Computed values

Compound & Space group & Case & Method & Remark & Result \\
\hline
a parallel bilayer of GaSe-type AlSe on PtSe2 in AbC AbbA stacking & - & sites lettered from the bottom, anions in capitals, strained to a common lattice & HSE06-D3(BJ) on r2SCAN+rVV10 geometries & not checked against measurements & potential step (top vacuum minus bottom vacuum) 187.7 mV \\
CoSi2 & Fm-3m & interstitial H, another low site, H next to 2 Si and 2 Co, 1.33 Å from the nearest ideal Si site & PBEsol on rescaled r2SCAN geometries & not checked against measurements & energy above the r2SCAN ground-state configuration (H coordinated by 1 Co, ZPE not included) 0.28 eV \\
tantalum & Im-3m, #229 & Ir_i migration & RPBE on r2SCAN geometries & not checked against measurements; activation energies built on it missed their lab check & activation energy for migration in three dimensions 0.13 eV \\
a-InGaZnO4 at a low density of 5.53 g/cm³ & - & O atom (bonded to 2 In and 1 Ga; 3.04 Å from the defect) at an O vacancy with one H 2.2 Å away (charge -1; as H on metal; the missing O was bonded to 2 In and 1 Ga; the metals nearest to the vacant site are In at 1.4 Å, In at 1.9 Å, Ga at 2.9 Å, Zn at 3.0 Å and Ga at 3.1 Å) & LAK on r2SCAN geometries & such values missed their lab check; a learned potential made the glass; it may ionize in a larger cell; metals trap two of the electrons, and in HSE06 such forms are almost never as stable as charge +1 & ¹⁷O QCC (C_Q) 5.27 MHz \\
H_int in a-InGaSnZnO, In:Ga:Sn:Zn = 2:1:1:2 & - & E_F at CBM, ½H2 as reference state, 145-atom structure no. 6 & HSE06 (relaxed in HSE06) & a learned potential made the glass; not checked against measurements; includes a lasting rearrangement of the glass & ΔE_f of OH adjacent to two trapped electrons at its lowest-energy site (q = -1) 0.27 eV \\
reaction Ru(cymene)(chd)* → Ru(cymene)* + chd* on Ru(0001) precovered with 5.7 CO per nm² & - & 1.59 nm² cell, chd: 1,3-cyclohexadiene, cymene: p-cymene & harmonic transition-state theory on RPBE//rev-vdW-DF2 & the barrier may be too high, as the path starts above the reactants' lowest state; the path may rise further; only an estimate, as no saddle converged; may be too fast, as any rise to the separated fragments isn't counted; the reactant is unbound in this method, so this means little & log10 of the rate constant of the forward reaction in s⁻¹ at 200 °C -5.8; log10 of the rate constant of the forward reaction in s⁻¹ at 300 °C -2.4; log10 of the rate constant of the forward reaction in s⁻¹ at 400 °C 0.0 \\
Cu_4 on hydroxylated monoclinic HfO2(-111), terminal OH density 2.3 nm⁻², bridging OH density 2.3 nm⁻² & - & lowest total energy among the structures sampled, no cluster-surface reaction & PBEsol & the same calculation in r2SCAN+rVV10 missed its lab check & energy gain per atom on clustering of isolated adatoms (positive if clustering is favourable) 1.29 eV \\
cadmium telluride & - & vacant Te site neighboring Cd-site Na (Va_Te–Na_Cd), net charge -1 e & r2SCAN & - & average partial charge from Bader analysis of 2 cadmium atoms 2.7 Å away from the defect center 0.32 e; average partial charge from Bader analysis of 3 tellurium atoms 3.7 Å away from the defect center -0.71 e; atoms-in-molecules (AIM) charge of one cadmium atom 4.0 Å from the defect's center 0.56 e; average partial charge from Bader analysis of 2 tellurium atoms 4.4 Å away from the defect center -0.62 e; average partial charge from Bader analysis of 2 tellurium atoms 4.6 Å away from the defect center -0.62 e; average partial charge from Bader analysis of 4 cadmium atoms 4.9 Å away from the defect center 0.60 e \\